First-principles data

TM predicts that zinc replacing aluminum (next to 6 Cu) in Al₅Cu₇Ti (space group C2, monoclinic) (substitution level 1/10) (remark: doubtful: it includes the strain energy of another functional's geometry) has a substitutional energy of 0.45 eV.
r²SCAN+SOC gives the (0 1 0) facet of Zr₃ScY₂N₆ (space group C2/m, monoclinic) (9.8 Å slab) a WF of 2.71 eV.
HSE06 gives the (1 0 0) facet of AlInSr₆ (space group I4/mmm, tetragonal) (8.6 Å slab) a density of states within about 0.2 eV of the Fermi energy of 0.759 states/eV per atom.
PBEsol predicts that TaHf₂Ge₂ (space group P4/mbm, tetragonal) has a ΔH_f of -0.71 eV/atom.
HSE12 predicts that CuTi₅ (space group Cmmm, orthorhombic) has a calculated energy gap of 0.00 eV.
LDA predicts that As substituting for N in NH4At (space group P-43m) (1 in 8) (remark: doubtful: it includes the strain energy of another functional's geometry) has a substitutional energy of 3.95 eV.
SG4 gives Zn₂SeTe (space group I4̄2d, tetragonal) an electron effective mass m* of 0.09 m_0.
SOGGA11 gives a neutral oxygen vacancy defect in Cu₇LaO₁₂ (space group Im3̄, cubic) (40 atoms per supercell) a density of states within about 0.4 eV of the Fermi energy of 0.486 states/eV per atom.
r²SCAN gives a neutral germanium-on-tellurium antisite defect in Sc₁₀Ge₃Te₃ (space group P6̄2m, hexagonal) (32 atoms per supercell) an average nearest-neighbor outward relaxation at the defect site of -0.066 Å and a maximum change in position of a host atom of 0.100 Å.
PET-OMAD-S+D3(BJ) (machine-learned potential) gives the (1 0 0) facet of Cd₅S₂Se₃ (space group I4̄m2, tetragonal) (6.3 Å slab) a surface energy γ of 0.62 J m-2.
PBEsol gives the (110) surface of B2 PtAl (space group Pm-3m) (8.6 Å film) a surface energy γ of 1.18 J m-2.
PBEsol gives a (11-20) film of Ba6Pd2Zn (about 8 Å thick (on the ordered crystal's own axes), with Ca for the outermost Ba) a ⟨d_NN⟩ of 2.924 Å, a thickness between the outermost atoms of 5.158 Å and a nearest-neighbour distance from a substitution site to the rest of the slab of 2.780 Å.